Formula & System & Method & Remark & E$_{ads}$ before reaction (negative = bound) [eV] & Reaction energy at the best site found, after byproduct desorption and relative to the separated reactants [eV] \\
\hline
(101) face of α-cristobalite (SiO$_2$) bearing 4.9 single silanols (≡Si–OH) per square nanometre & reaction Zn-O-H* + SiCl4 → Zn-O-SiCl3* + HCl (next cycle's ligand exchange; following O-H* + ZnMe2 → O-ZnMe* + CH4 and then O-ZnMe* + H2O → O-Zn(OH)* + CH4; the grafted Zn is bonded to one O and one OH of the surface), 1.63 nm² supercell & RPBE//r2SCAN+rVV10 & not checked against measurements & 0.29 & -0.18 \\